[r²SCAN with the gap of HSE06, with independent particles] NiGaAlO4 [Imma], gap: HSE06, wavelength: 279, period: 113, width: 34, height: 169: film's refractive index n at 279 nm = 2.14, film's extinction coefficient k at 279 nm = 0.02